Simulation summary

Crystal & Space group & Case & Method & Remark & Surface energy γ [J/m2] \\
\hline
MnPtGe & P-6m2 & (11-20) surface, 4.2 Å film & HSE & doubtful: it includes the strain energy of another functional's geometry & 1.18 \\